Relaxed structures from a DFT study of an Al vacancy near the interface of pseudomorphic Al0.25Ga0.75N on GaN(0001)

They can include metastable forms and reference structures, such as a clean host or a free molecule. Learned potentials proposed many of the starting structures, and made any amorphous part.

A periodic cell (Al19Ga140N160, charge -1, net moment 2 μB), relaxed in r2SCAN:
319
Lattice="12.7344 0 0 0 11.0283 0 0 0 25.7721" pbc="T T T"
N 3.182 1.838 0.653
N 6.367 1.841 0.715
N 9.549 1.839 0.67
N 12.732 1.84 0.712
N 1.588 4.594 0.712
N 4.777 4.595 0.713
N 7.956 4.595 0.717
N 11.142 4.594 0.716
N 3.182 7.354 0.714
N 6.366 7.353 0.67
N 9.549 7.355 0.715
N 12.732 7.352 0.669
N 1.591 10.107 0.712
N 4.772 10.107 0.714
N 7.959 10.109 0.715
N 11.138 10.108 0.714
Ga 1.597 0.923 1.327
Ga 4.766 0.923 1.329
Ga 7.962 0.922 1.336
Ga 11.136 0.922 1.334
Ga -0.001 3.676 1.345
Ga 3.182 3.668 1.327
Ga 6.365 3.677 1.347
Ga 9.549 3.67 1.337
Ga 1.585 6.435 1.334
Ga 4.778 6.436 1.335
Ga 7.953 6.437 1.337
Ga 11.146 6.436 1.336
Ga 3.181 9.19 1.345
Ga 6.365 9.185 1.336
Ga 9.549 9.191 1.348
Ga 12.732 9.185 1.334
N 1.593 0.92 3.288
N 4.771 0.92 3.289
N 7.959 0.92 3.294
N 11.139 0.92 3.293
N 3.182 3.673 3.288
N 6.365 3.676 3.301
N 9.549 3.674 3.295
N 12.733 3.676 3.299
N 1.588 6.434 3.292
N 4.776 6.434 3.293
N 7.955 6.434 3.295
N 11.142 6.434 3.294
N 3.182 9.19 3.299
N 6.365 9.188 3.294
N 9.549 9.19 3.302
N 12.732 9.188 3.292
Ga -0.001 1.837 3.927
Ga 3.182 1.838 3.93
Ga 6.364 1.837 3.928
Ga 9.55 1.838 3.933
Ga 1.592 4.595 3.927
Ga 4.772 4.595 3.927
Ga 7.958 4.596 3.93
Ga 11.141 4.595 3.929
Ga 3.182 7.351 3.928
Ga 6.365 7.352 3.933
Ga 9.549 7.351 3.93
Ga 12.733 7.352 3.932
Ga 1.589 10.111 3.927
Ga 4.774 10.111 3.928
Ga 7.957 10.11 3.93
Ga 11.142 10.11 3.929
N -0.001 1.837 5.883
N 3.182 1.838 5.884
N 6.366 1.837 5.884
N 9.549 1.838 5.887
N 1.591 4.595 5.883
N 4.774 4.595 5.883
N 7.958 4.595 5.885
N 11.141 4.595 5.885
N 3.182 7.352 5.884
N 6.366 7.352 5.887
N 9.549 7.352 5.886
N 12.733 7.352 5.886
N 1.59 10.109 5.883
N 4.774 10.11 5.883
N 7.957 10.109 5.886
N 11.141 10.109 5.885
Ga 1.59 0.919 6.522
Ga 4.774 0.919 6.523
Ga 7.957 0.919 6.524
Ga 11.142 0.919 6.523
Ga -0.001 3.676 6.522
Ga 3.182 3.676 6.522
Ga 6.365 3.676 6.523
Ga 9.55 3.676 6.524
Ga 1.591 6.432 6.522
Ga 4.773 6.433 6.523
Ga 7.958 6.433 6.524
Ga 11.141 6.433 6.524
Ga -0.001 9.191 6.523
Ga 3.182 9.19 6.522
Ga 6.365 9.191 6.524
Ga 9.549 9.19 6.524
N 1.59 0.918 8.474
N 4.774 0.918 8.475
N 7.957 0.919 8.476
N 11.141 0.918 8.475
N 3.182 3.676 8.474
N 6.366 3.676 8.478
N 9.55 3.676 8.476
N 12.733 3.676 8.477
N 1.59 6.433 8.474
N 4.774 6.433 8.475
N 7.958 6.433 8.476
N 11.141 6.433 8.476
N 3.182 9.19 8.477
N 6.366 9.19 8.476
N 9.549 9.19 8.479
N 12.733 9.19 8.475
Ga -0.001 1.836 9.117
Ga 3.182 1.838 9.115
Ga 6.365 1.836 9.118
Ga 9.55 1.838 9.116
Ga 1.592 4.595 9.117
Ga 4.772 4.595 9.117
Ga 7.959 4.596 9.117
Ga 11.141 4.595 9.118
Ga -0.001 7.352 9.116
Ga 3.182 7.35 9.117
Ga 6.366 7.352 9.116
Ga 9.55 7.351 9.119
Ga 1.589 10.11 9.117
Ga 4.775 10.11 9.118
Ga 7.957 10.11 9.118
Ga 11.143 10.11 9.118
N -0.001 1.834 11.067
N 3.182 1.837 11.062
N 6.366 1.835 11.069
N 9.55 1.838 11.064
N 1.593 4.596 11.067
N 4.772 4.596 11.068
N 7.961 4.597 11.069
N 11.139 4.596 11.069
N 3.182 7.348 11.067
N 9.55 7.35 11.071
N -0.001 7.352 11.064
N 6.366 7.352 11.064
N 1.588 10.11 11.068
N 4.777 10.11 11.069
N 7.956 10.11 11.07
N 11.144 10.11 11.069
Ga 1.593 0.919 11.716
Ga 4.771 0.92 11.716
Ga 7.96 0.92 11.715
Ga 11.141 0.92 11.716
Ga 0 3.675 11.703
Ga 3.182 3.673 11.716
Ga 6.366 3.677 11.702
Ga 9.55 3.674 11.715
Ga 1.589 6.433 11.716
Ga 4.775 6.433 11.715
Ga 7.956 6.434 11.715
Ga 11.144 6.434 11.716
Ga -0.001 9.188 11.716
Ga 3.181 9.188 11.703
Ga 6.366 9.188 11.715
Ga 9.55 9.191 11.706
N 6.367 3.677 13.64
N 12.733 3.675 13.641
N 3.181 9.186 13.641
N 9.55 9.191 13.648
N 1.622 0.936 13.666
N 4.741 0.937 13.67
N 7.99 0.937 13.668
N 11.111 0.936 13.668
N 3.182 3.639 13.666
N 9.55 3.64 13.669
N 1.56 6.45 13.667
N 4.805 6.451 13.667
N 7.928 6.451 13.67
N 11.172 6.45 13.67
N 6.367 9.154 13.668
N 12.732 9.153 13.668
Ga 0.002 1.838 14.299
Al 3.177 1.84 14.288
Ga 6.366 1.841 14.289
Al 9.552 1.837 14.281
Ga 1.591 4.592 14.3
Ga 4.773 4.593 14.298
Ga 7.957 4.594 14.293
Ga 11.146 4.593 14.295
Ga 3.182 7.35 14.297
Al 0.001 7.351 14.282
Al 6.364 7.351 14.28
Ga 9.551 7.353 14.294
Ga 1.592 10.109 14.299
Ga 4.77 10.106 14.29
Ga 7.958 10.11 14.295
Ga 11.144 10.11 14.298
N 3.178 1.839 16.174
N 9.55 1.839 16.169
N 6.368 1.88 16.235
N 12.733 1.877 16.236
N 1.555 4.572 16.237
N 4.814 4.576 16.235
N 7.931 4.58 16.245
N 11.172 4.577 16.245
N 12.733 7.349 16.169
N 3.183 7.379 16.247
N 6.367 7.354 16.169
N 9.551 7.391 16.246
N 1.625 10.081 16.235
N 4.739 10.085 16.236
N 7.987 10.095 16.247
N 11.112 10.093 16.247
Ga 4.748 0.932 16.834
Al 6.364 3.68 16.847
Al 3.176 9.184 16.849
Ga 1.605 0.922 16.912
Ga 7.961 0.929 16.853
Ga 11.145 0.928 16.863
Al 0.004 3.672 16.852
Ga 3.185 3.659 16.912
Ga 9.552 3.668 16.854
Ga 1.583 6.423 16.863
Ga 4.78 6.427 16.862
Ga 7.951 6.44 16.852
Ga 11.151 6.436 16.854
Ga 0.006 9.183 16.863
Ga 6.36 9.185 16.854
Al 9.551 9.195 16.851
N 4.973 0.804 18.735
N 6.378 3.692 18.739
N 12.728 3.676 18.741
N 3.174 9.174 18.739
N 9.544 9.193 18.741
N 1.469 0.827 18.78
N 8 0.947 18.809
N 11.081 0.943 18.811
N 9.548 3.642 18.81
N 3.201 3.821 18.781
N 11.163 6.442 18.81
N 1.536 6.466 18.813
N 4.831 6.486 18.811
N 7.932 6.456 18.809
N 6.378 9.149 18.81
N 12.702 9.118 18.811
Ga 0.025 1.834 19.404
Al 9.552 1.845 19.413
Ga 6.387 1.883 19.426
Ga 1.605 4.571 19.404
Ga 4.771 4.6 19.407
Ga 7.957 4.6 19.412
Ga 11.154 4.583 19.411
Ga 3.175 7.341 19.402
Al 12.72 7.342 19.413
Al 6.377 7.357 19.413
Ga 9.553 7.363 19.41
Ga 1.581 10.104 19.404
Ga 4.747 10.063 19.424
Ga 7.962 10.116 19.408
Ga 11.14 10.114 19.402
N 9.546 1.843 21.306
N 12.723 7.347 21.308
N 6.374 7.356 21.306
N 6.376 1.884 21.378
N 12.719 1.879 21.376
N 1.547 4.584 21.376
N 4.822 4.591 21.378
N 7.927 4.579 21.375
N 11.171 4.575 21.376
N 3.182 7.387 21.372
N 9.549 7.392 21.374
N 1.615 10.069 21.377
N 4.741 10.076 21.377
N 7.99 10.095 21.373
N 11.104 10.092 21.371
N 3.185 1.836 21.547
Ga 1.562 0.9 21.938
Ga 3.184 3.708 21.939
Ga 4.801 0.902 21.958
Ga 7.97 0.925 21.974
Ga 11.132 0.924 21.967
Al 0 3.674 21.971
Al 6.365 3.685 21.978
Ga 9.55 3.671 21.974
Ga 1.579 6.438 21.966
Ga 4.783 6.444 21.969
Ga 7.954 6.438 21.974
Ga 11.144 6.433 21.973
Al 3.174 9.185 21.974
Ga 6.372 9.18 21.974
Al 9.55 9.193 21.97
Ga 12.725 9.177 21.968
N 1.615 0.932 23.928
N 4.751 0.932 23.934
N 7.994 0.94 23.935
N 11.102 0.939 23.932
N 3.183 3.648 23.929
N 9.548 3.636 23.936
N 6.368 3.678 23.874
N 12.73 3.677 23.871
N 1.553 6.457 23.933
N 4.811 6.458 23.934
N 7.923 6.454 23.935
N 11.173 6.452 23.935
N 6.368 9.149 23.934
N 12.727 9.147 23.933
N 3.182 9.189 23.871
N 9.547 9.19 23.869
Al 3.18 1.839 24.511
Ga 6.369 1.844 24.531
Al 9.55 1.839 24.541
Ga 12.731 1.841 24.524
Ga 1.586 4.595 24.524
Ga 4.777 4.597 24.526
Ga 7.955 4.594 24.533
Ga 11.145 4.592 24.531
Ga 3.181 7.355 24.529
Al 6.367 7.353 24.541
Ga 9.549 7.357 24.531
Al 12.731 7.352 24.539
Ga 1.59 10.105 24.525
Ga 4.77 10.103 24.53
Ga 7.962 10.108 24.531
Ga 11.136 10.108 24.528

A periodic cell (Al19Ga140N160, net moment 3 μB), relaxed in r2SCAN:
319
Lattice="12.7344 0 0 0 11.0283 0 0 0 25.7721" pbc="T T T"
N 3.182 1.837 0.656
N 6.367 1.84 0.715
N 9.549 1.838 0.672
N 12.732 1.84 0.716
N 1.588 4.594 0.716
N 4.776 4.594 0.715
N 7.957 4.594 0.717
N 11.142 4.594 0.717
N 3.182 7.353 0.717
N 6.366 7.352 0.671
N 9.549 7.354 0.716
N 12.732 7.352 0.671
N 1.592 10.107 0.715
N 4.773 10.107 0.715
N 7.96 10.108 0.716
N 11.139 10.108 0.716
Ga 1.597 0.923 1.335
Ga 4.767 0.923 1.335
Ga 7.963 0.921 1.341
Ga 11.136 0.921 1.341
Ga 3.182 3.667 1.335
Ga 9.549 3.67 1.342
Ga 1.585 6.436 1.341
Ga 4.779 6.436 1.341
Ga 7.953 6.436 1.342
Ga 11.146 6.436 1.342
Ga 6.366 9.184 1.341
Ga 12.732 9.184 1.341
Ga 6.366 3.676 1.352
Ga 12.733 3.676 1.352
Ga 3.182 9.19 1.351
Ga 9.549 9.19 1.353
N 1.593 0.92 3.292
N 4.771 0.92 3.292
N 7.959 0.919 3.296
N 11.139 0.919 3.296
N 3.182 3.672 3.292
N 6.366 3.675 3.303
N 9.549 3.673 3.297
N 12.733 3.675 3.303
N 1.588 6.434 3.296
N 4.776 6.434 3.296
N 7.956 6.434 3.296
N 11.143 6.434 3.297
N 3.182 9.19 3.302
N 6.366 9.188 3.296
N 9.549 9.19 3.304
N 12.733 9.188 3.296
Ga -0.001 1.836 3.932
Ga 3.182 1.837 3.935
Ga 6.365 1.836 3.932
Ga 9.549 1.837 3.937
Ga 1.592 4.594 3.932
Ga 4.773 4.594 3.932
Ga 7.958 4.595 3.933
Ga 11.141 4.595 3.933
Ga 3.182 7.351 3.933
Ga 6.366 7.352 3.937
Ga 9.549 7.351 3.934
Ga 12.733 7.352 3.937
Ga 1.59 10.11 3.932
Ga 4.775 10.11 3.931
Ga 7.957 10.109 3.933
Ga 11.142 10.109 3.933
N -0.001 1.837 5.887
N 3.182 1.837 5.888
N 6.366 1.837 5.887
N 9.55 1.837 5.89
N 1.591 4.595 5.887
N 4.774 4.595 5.886
N 7.958 4.595 5.888
N 11.141 4.595 5.888
N 3.182 7.351 5.887
N 6.366 7.352 5.889
N 9.55 7.351 5.888
N 12.733 7.352 5.889
N 1.59 10.109 5.887
N 4.774 10.109 5.886
N 7.957 10.109 5.888
N 11.142 10.109 5.888
Ga 1.59 0.918 6.524
Ga 4.774 0.918 6.524
Ga 7.957 0.918 6.524
Ga 11.142 0.918 6.524
Ga -0.001 3.675 6.524
Ga 3.182 3.676 6.524
Ga 6.365 3.675 6.524
Ga 9.549 3.676 6.524
Ga 1.591 6.432 6.524
Ga 4.774 6.432 6.524
Ga 7.958 6.433 6.525
Ga 11.141 6.433 6.525
Ga -0.001 9.19 6.524
Ga 3.182 9.19 6.524
Ga 6.366 9.19 6.524
Ga 9.549 9.19 6.525
N 1.59 0.918 8.478
N 4.774 0.918 8.478
N 7.957 0.918 8.478
N 11.141 0.918 8.478
N 3.182 3.676 8.478
N 6.366 3.676 8.48
N 9.549 3.676 8.478
N 12.733 3.676 8.48
N 1.59 6.432 8.477
N 4.774 6.432 8.477
N 7.958 6.433 8.478
N 11.141 6.433 8.478
N 3.182 9.19 8.48
N 6.366 9.19 8.478
N 9.549 9.19 8.481
N 12.733 9.19 8.478
Ga 3.182 1.837 9.113
Ga 6.366 1.836 9.115
Ga 9.549 1.838 9.113
Ga 12.733 1.836 9.115
Ga 1.592 4.595 9.115
Ga 4.773 4.595 9.115
Ga 7.959 4.596 9.115
Ga 11.14 4.596 9.115
Ga 3.182 7.35 9.114
Ga 6.366 7.352 9.113
Ga 9.549 7.351 9.117
Ga 12.733 7.352 9.113
Ga 1.589 10.109 9.115
Ga 4.775 10.109 9.115
Ga 7.957 10.109 9.116
Ga 11.142 10.109 9.116
N 3.182 1.837 11.066
N 6.366 1.835 11.07
N 9.55 1.838 11.065
N 12.733 1.835 11.07
N 1.593 4.596 11.07
N 4.772 4.596 11.07
N 7.961 4.597 11.07
N 11.138 4.597 11.07
N 3.182 7.348 11.069
N 9.55 7.35 11.072
N 6.366 7.352 11.066
N 12.733 7.352 11.066
N 1.588 10.11 11.071
N 4.777 10.11 11.071
N 7.956 10.11 11.071
N 11.143 10.11 11.071
Ga 1.592 0.919 11.709
Ga 4.773 0.919 11.709
Ga 7.96 0.919 11.709
Ga 11.139 0.919 11.709
Ga 3.182 3.674 11.709
Ga 6.367 3.676 11.696
Ga 9.549 3.674 11.71
Ga 12.732 3.676 11.696
Ga 1.589 6.434 11.709
Ga 4.776 6.434 11.709
Ga 7.956 6.434 11.711
Ga 11.143 6.434 11.711
Ga 3.182 9.188 11.697
Ga 6.367 9.188 11.71
Ga 9.549 9.19 11.7
Ga 12.732 9.188 11.71
N 6.367 3.677 13.641
N 12.731 3.677 13.641
N 3.182 9.187 13.642
N 9.549 9.191 13.648
N 1.621 0.936 13.669
N 4.743 0.936 13.669
N 7.989 0.936 13.668
N 11.109 0.936 13.668
N 3.182 3.64 13.668
N 9.549 3.64 13.669
N 1.559 6.451 13.668
N 4.805 6.452 13.668
N 7.927 6.451 13.67
N 11.172 6.451 13.67
N 6.367 9.153 13.668
N 12.732 9.153 13.669
Al 3.183 1.837 14.267
Ga 6.368 1.84 14.282
Al 9.549 1.838 14.274
Ga 12.731 1.84 14.282
Ga 1.587 4.595 14.282
Ga 4.777 4.595 14.282
Ga 7.958 4.595 14.286
Ga 11.141 4.595 14.286
Ga 3.182 7.35 14.288
Al 6.366 7.352 14.274
Ga 9.549 7.353 14.287
Al 12.733 7.352 14.274
Ga 1.591 10.105 14.282
Ga 4.773 10.105 14.282
Ga 7.957 10.11 14.288
Ga 11.141 10.109 14.288
N 3.183 1.837 16.168
N 9.549 1.839 16.167
N 6.367 1.878 16.234
N 12.732 1.878 16.234
N 1.554 4.575 16.234
N 4.81 4.575 16.234
N 7.928 4.578 16.243
N 11.171 4.579 16.243
N -0.001 7.351 16.168
N 3.182 7.382 16.245
N 6.366 7.352 16.168
N 9.55 7.39 16.244
N 1.625 10.086 16.235
N 4.739 10.085 16.235
N 7.987 10.093 16.245
N 11.112 10.093 16.245
Ga 1.603 0.925 16.835
Ga 4.761 0.925 16.837
Ga 7.961 0.925 16.849
Ga 11.137 0.925 16.849
Ga 3.182 3.66 16.835
Al 6.367 3.676 16.841
Ga 9.549 3.669 16.847
Al 12.731 3.676 16.841
Ga 1.583 6.431 16.849
Ga 4.782 6.432 16.849
Ga 7.952 6.438 16.847
Ga 11.147 6.438 16.847
Ga 0.001 9.184 16.849
Al 3.182 9.186 16.842
Ga 6.363 9.184 16.849
Al 9.549 9.193 16.845
N 1.42 0.819 18.74
N 4.941 0.82 18.741
N 6.376 3.681 18.736
N 12.722 3.681 18.736
N 3.181 3.872 18.74
N 3.182 9.175 18.737
N 9.549 9.193 18.737
N 8.003 0.941 18.806
N 11.095 0.941 18.806
N 9.549 3.64 18.806
N 1.545 6.461 18.807
N 4.819 6.462 18.807
N 7.93 6.451 18.806
N 11.168 6.451 18.806
N 6.377 9.14 18.806
N 12.722 9.139 18.806
Al 9.549 1.843 19.413
Ga 6.385 1.866 19.428
Ga 12.712 1.866 19.428
Ga 1.552 4.598 19.428
Ga 4.811 4.598 19.428
Ga 7.959 4.596 19.413
Ga 11.139 4.596 19.413
Ga 3.182 7.344 19.411
Al 6.376 7.35 19.413
Al 12.722 7.349 19.413
Ga 9.549 7.363 19.411
Ga 1.603 10.071 19.427
Ga 4.761 10.073 19.427
Ga 7.963 10.11 19.409
Ga 11.135 10.11 19.409
N 9.549 1.841 21.302
N 6.371 7.351 21.302
N 12.728 7.35 21.302
N 6.377 1.881 21.376
N 12.722 1.881 21.376
N 1.547 4.583 21.376
N 4.817 4.583 21.376
N 7.926 4.576 21.372
N 11.172 4.576 21.372
N 3.182 7.387 21.371
N 9.55 7.391 21.37
N 1.621 10.076 21.376
N 4.743 10.076 21.375
N 7.992 10.092 21.369
N 11.107 10.091 21.369
N 3.182 1.837 21.502
Ga 1.572 0.907 21.958
Ga 4.793 0.907 21.958
Ga 7.97 0.922 21.978
Ga 11.128 0.922 21.978
Ga 3.182 3.697 21.958
Al 6.369 3.677 21.985
Ga 9.549 3.669 21.979
Al 12.729 3.677 21.985
Ga 1.58 6.443 21.978
Ga 4.784 6.443 21.978
Ga 7.954 6.436 21.978
Ga 11.145 6.436 21.978
Al 3.182 9.185 21.983
Ga 6.373 9.178 21.977
Al 9.549 9.191 21.975
Ga 12.726 9.178 21.978
N 1.616 0.933 23.93
N 4.749 0.933 23.93
N 7.995 0.938 23.933
N 11.104 0.938 23.933
N 3.182 3.647 23.931
N 9.549 3.635 23.934
N 6.367 3.676 23.874
N 12.731 3.676 23.874
N 1.554 6.455 23.934
N 4.81 6.456 23.934
N 7.924 6.452 23.933
N 11.175 6.452 23.934
N 6.369 9.148 23.933
N 12.73 9.148 23.933
N 3.182 9.188 23.873
N 9.549 9.19 23.868
Al 3.182 1.837 24.521
Ga 6.369 1.841 24.536
Al 9.549 1.838 24.546
Ga 12.73 1.841 24.536
Ga 1.585 4.595 24.536
Ga 4.779 4.595 24.536
Ga 7.955 4.593 24.538
Ga 11.143 4.593 24.539
Ga 3.182 7.355 24.538
Al 6.368 7.352 24.546
Ga 9.549 7.357 24.536
Al 12.731 7.352 24.546
Ga 1.592 10.104 24.535
Ga 4.772 10.104 24.535
Ga 7.963 10.107 24.536
Ga 11.136 10.106 24.536

A periodic cell (Al19Ga140N160, charge +1, net moment 4 μB), relaxed in r2SCAN:
319
Lattice="12.7344 0 0 0 11.0283 0 0 0 25.7721" pbc="T T T"
N 3.182 1.837 0.663
N 6.367 1.839 0.719
N 9.55 1.838 0.672
N 12.733 1.839 0.719
N 1.589 4.594 0.719
N 4.776 4.594 0.719
N 7.957 4.594 0.718
N 11.143 4.594 0.718
N 3.183 7.353 0.719
N 6.366 7.352 0.672
N 9.55 7.354 0.716
N 12.733 7.352 0.672
N 1.592 10.107 0.719
N 4.773 10.107 0.719
N 7.96 10.108 0.717
N 11.139 10.108 0.717
Ga 1.597 0.922 1.345
Ga 4.768 0.922 1.345
Ga 7.964 0.921 1.348
Ga 11.135 0.92 1.348
Ga 3.182 3.668 1.345
Ga 9.55 3.669 1.348
Ga 1.585 6.437 1.349
Ga 4.78 6.437 1.349
Ga 7.953 6.436 1.347
Ga 11.146 6.436 1.347
Ga 6.368 9.183 1.348
Ga 12.731 9.183 1.348
Ga 6.367 3.676 1.36
Ga 12.732 3.676 1.36
Ga 3.182 9.189 1.36
Ga 9.55 9.189 1.358
N 1.593 0.92 3.296
N 4.772 0.92 3.296
N 7.959 0.919 3.298
N 11.139 0.919 3.298
N -0.001 3.675 3.306
N 3.182 3.673 3.297
N 6.366 3.675 3.306
N 9.55 3.673 3.299
N 1.589 6.434 3.299
N 4.776 6.434 3.299
N 7.956 6.434 3.298
N 11.143 6.434 3.298
N 3.182 9.19 3.306
N 6.366 9.188 3.298
N 9.55 9.19 3.305
N 12.733 9.188 3.298
Ga -0.001 1.836 3.937
Ga 3.182 1.837 3.941
Ga 6.366 1.836 3.937
Ga 9.55 1.838 3.941
Ga 1.592 4.595 3.937
Ga 4.773 4.595 3.937
Ga 7.959 4.595 3.938
Ga 11.14 4.595 3.938
Ga 3.182 7.351 3.938
Ga 6.366 7.352 3.941
Ga 9.55 7.351 3.937
Ga 12.733 7.352 3.941
Ga 1.59 10.11 3.937
Ga 4.775 10.11 3.937
Ga 7.957 10.109 3.938
Ga 11.142 10.109 3.938
N -0.001 1.837 5.89
N 3.183 1.837 5.892
N 6.366 1.837 5.89
N 9.55 1.837 5.892
N 1.591 4.594 5.89
N 4.774 4.594 5.89
N 7.958 4.595 5.89
N 11.141 4.595 5.89
N -0.001 7.352 5.892
N 3.183 7.351 5.891
N 6.366 7.352 5.892
N 9.55 7.351 5.89
N 1.591 10.109 5.89
N 4.774 10.109 5.89
N 7.958 10.109 5.89
N 11.142 10.109 5.89
Ga 1.59 0.918 6.527
Ga 4.774 0.918 6.527
Ga 7.957 0.918 6.526
Ga 11.142 0.918 6.526
Ga -0.001 3.675 6.526
Ga 3.182 3.676 6.527
Ga 6.366 3.675 6.526
Ga 9.55 3.676 6.526
Ga 1.591 6.432 6.526
Ga 4.774 6.432 6.526
Ga 7.958 6.433 6.526
Ga 11.141 6.432 6.526
Ga -0.001 9.19 6.526
Ga 3.182 9.19 6.526
Ga 6.366 9.19 6.526
Ga 9.55 9.189 6.526
N 1.591 0.918 8.481
N 4.774 0.918 8.481
N 7.957 0.918 8.48
N 11.142 0.918 8.48
N -0.001 3.675 8.483
N 3.182 3.675 8.481
N 6.366 3.675 8.483
N 9.55 3.676 8.479
N 1.59 6.432 8.48
N 4.774 6.432 8.48
N 7.958 6.433 8.479
N 11.141 6.433 8.479
N -0.001 9.19 8.48
N 3.182 9.19 8.483
N 6.366 9.19 8.48
N 9.549 9.189 8.482
Ga 3.182 1.837 9.113
Ga 6.366 1.836 9.114
Ga 9.55 1.838 9.111
Ga 12.733 1.836 9.114
Ga 1.592 4.595 9.114
Ga 4.773 4.595 9.114
Ga 7.96 4.596 9.113
Ga 11.14 4.596 9.113
Ga 3.182 7.35 9.112
Ga 6.367 7.351 9.111
Ga 9.55 7.35 9.114
Ga 12.733 7.351 9.111
Ga 1.589 10.109 9.114
Ga 4.776 10.109 9.114
Ga 7.957 10.109 9.114
Ga 11.142 10.109 9.114
N -0.001 1.834 11.073
N 3.183 1.837 11.07
N 6.366 1.834 11.073
N 9.55 1.838 11.065
N 1.593 4.596 11.073
N 4.772 4.596 11.073
N 7.961 4.596 11.07
N 11.138 4.596 11.07
N 3.183 7.348 11.069
N 9.55 7.349 11.072
N 6.367 7.351 11.066
N 12.732 7.351 11.066
N 1.588 10.11 11.073
N 4.777 10.11 11.073
N 7.956 10.11 11.071
N 11.143 10.11 11.071
Ga 1.591 0.919 11.704
Ga 4.773 0.919 11.704
Ga 7.961 0.918 11.703
Ga 11.138 0.918 11.703
Ga 3.182 3.674 11.704
Ga 6.368 3.676 11.69
Ga 9.55 3.674 11.705
Ga 12.731 3.676 11.69
Ga 1.588 6.435 11.703
Ga 4.776 6.435 11.703
Ga 7.957 6.433 11.705
Ga 11.142 6.433 11.705
Ga 3.182 9.188 11.69
Ga 6.368 9.187 11.703
Ga 9.55 9.189 11.695
Ga 12.731 9.187 11.703
N 6.369 3.677 13.639
N 12.729 3.677 13.64
N 3.182 9.185 13.64
N 9.549 9.19 13.645
N 1.621 0.936 13.674
N 4.743 0.936 13.674
N 7.991 0.935 13.666
N 11.108 0.935 13.666
N 3.182 3.64 13.674
N 9.549 3.64 13.668
N 1.559 6.452 13.666
N 4.806 6.453 13.666
N 7.928 6.45 13.668
N 11.171 6.45 13.668
N 6.369 9.153 13.666
N 12.73 9.153 13.666
Al 3.182 1.837 14.257
Ga 6.373 1.841 14.268
Al 9.55 1.838 14.265
Ga 12.726 1.841 14.268
Ga 1.583 4.598 14.268
Ga 4.781 4.598 14.268
Ga 7.96 4.596 14.278
Ga 11.139 4.596 14.278
Ga 3.182 7.349 14.278
Al 6.369 7.351 14.265
Ga 9.55 7.353 14.28
Al 12.731 7.351 14.265
Ga 1.589 10.101 14.268
Ga 4.775 10.1 14.268
Ga 7.959 10.109 14.278
Ga 11.14 10.108 14.278
N 3.183 1.837 16.181
N 9.55 1.839 16.163
N 6.372 1.879 16.228
N 12.728 1.879 16.229
N 1.552 4.578 16.229
N 4.813 4.579 16.229
N 7.928 4.578 16.24
N 11.171 4.578 16.24
N 3.182 7.382 16.242
N 6.368 7.351 16.163
N 9.55 7.389 16.24
N 12.731 7.351 16.163
N 1.623 10.082 16.229
N 4.742 10.081 16.229
N 7.988 10.093 16.241
N 11.111 10.092 16.241
Ga 1.589 0.917 16.792
Ga 4.776 0.917 16.792
Ga 7.967 0.923 16.835
Ga 11.133 0.923 16.835
Ga 3.182 3.677 16.792
Al 6.37 3.677 16.831
Ga 9.549 3.669 16.838
Al 12.729 3.677 16.832
Ga 1.58 6.437 16.836
Ga 4.784 6.437 16.835
Ga 7.955 6.437 16.839
Ga 11.144 6.437 16.839
Al 3.182 9.184 16.832
Ga 6.369 9.18 16.836
Al 9.55 9.191 16.837
Ga 12.73 9.18 16.836
N 1.364 0.787 18.714
N 5.001 0.786 18.714
N 6.374 3.68 18.732
N 12.724 3.68 18.732
N 3.182 3.939 18.715
N 3.182 9.18 18.733
N 9.55 9.19 18.732
N 8.007 0.936 18.798
N 11.092 0.936 18.798
N 9.549 3.637 18.801
N 7.931 6.45 18.801
N 11.168 6.45 18.801
N 1.546 6.468 18.8
N 4.818 6.469 18.8
N 6.381 9.139 18.798
N 12.717 9.139 18.798
Al 9.55 1.844 19.41
Ga 6.42 1.875 19.434
Ga 12.679 1.876 19.434
Ga 1.527 4.622 19.434
Ga 4.837 4.622 19.434
Ga 7.966 4.599 19.412
Ga 11.132 4.599 19.412
Ga 3.182 7.345 19.411
Al 6.383 7.349 19.41
Al 12.716 7.349 19.41
Ga 9.55 7.361 19.409
Ga 1.593 10.04 19.433
Ga 4.771 10.039 19.433
Ga 7.97 10.106 19.409
Ga 11.13 10.106 19.409
N 9.55 1.841 21.297
N 6.371 7.35 21.298
N 12.728 7.35 21.298
N 6.376 1.88 21.374
N 12.723 1.881 21.374
N 1.548 4.582 21.374
N 4.817 4.582 21.374
N 7.925 4.575 21.368
N 11.173 4.575 21.368
N 3.182 7.388 21.367
N 9.55 7.39 21.366
N 1.621 10.077 21.374
N 4.743 10.077 21.374
N 7.992 10.091 21.366
N 11.107 10.091 21.366
N 3.182 1.837 21.566
Ga 1.548 0.894 21.984
Ga 4.816 0.894 21.985
Ga 7.976 0.919 21.984
Ga 11.122 0.918 21.984
Ga 3.182 3.724 21.985
Al 6.373 3.679 21.992
Ga 9.549 3.669 21.982
Al 12.726 3.679 21.992
Ga 1.578 6.449 21.985
Ga 4.786 6.449 21.985
Ga 7.956 6.435 21.98
Ga 11.143 6.435 21.98
Al 3.182 9.184 21.991
Ga 6.379 9.174 21.984
Al 9.549 9.188 21.977
Ga 12.719 9.174 21.984
N 1.616 0.933 23.939
N 4.749 0.933 23.939
N 7.995 0.938 23.933
N 11.104 0.938 23.933
N 3.182 3.646 23.939
N 9.549 3.635 23.932
N 6.367 3.676 23.875
N 12.732 3.676 23.875
N 1.554 6.455 23.933
N 4.81 6.455 23.933
N 7.924 6.452 23.931
N 11.175 6.452 23.931
N 6.368 9.148 23.932
N 12.73 9.148 23.932
N 3.182 9.188 23.874
N 9.549 9.19 23.866
Al 3.182 1.837 24.539
Ga 6.374 1.845 24.547
Ga 12.725 1.845 24.547
Ga 1.58 4.597 24.548
Ga 4.785 4.598 24.548
Ga 7.957 4.594 24.544
Ga 11.142 4.594 24.544
Ga 3.182 7.354 24.546
Ga 9.55 7.357 24.541
Ga 1.592 10.098 24.547
Ga 4.773 10.098 24.547
Ga 7.964 10.106 24.543
Ga 11.135 10.106 24.543
Al 9.55 1.839 24.552
Al 6.37 7.351 24.551
Al 12.73 7.351 24.551
